{"compound": "threefold-coordinated C atom with one dangling bond and three Si neighbours, near the interface between SiO2 and 4H-SiC(11-20)", "system": "0.8 Å into the 4H-SiC from interface 2, total charge 0, reaction: C• + H2 → C-H + H", "method": "HISS", "remark": "one path at one site in one model; the same calculation in HSE06 missed its lab check", "initial-state energy, E_IS, with the lone neutral dangling bond and H2 in the gas phase as the energy zero [eV]": 0.07, "ΔE_TS vs. DB⁰ + H2(g) [eV]": 1.06, "final-state energy on the reaction path, measured from the unreacted neutral dangling bond and isolated H2 [eV]": 0.25, "total-energy change from separated reactants to separated products [eV]": 0.18}
{"compound": "SiO2 on (001)-oriented Si (structure model 2)", "system": "Si dangling bond (backed by three Si, a model of the Pb1 centre) near the interface, 1.1 Å into the Si from interface 2, total charge 0, reaction: Si• + H2 → Si-H + H", "method": "LC-ωPBE", "remark": "one path at one site in one model; the released atom ends up bonded, not free; the same calculation in HSE06 missed its lab check", "initial-state energy, E_IS, with the lone neutral dangling bond and H2 in the gas phase as the energy zero [eV]": 0.22, "ΔE_TS vs. DB⁰ + H2(g) [eV]": 1.53, "final-state energy on the reaction path, measured from the unreacted neutral dangling bond and isolated H2 [eV]": 0.65, "total-energy change from separated reactants to separated products [eV]": 1.11}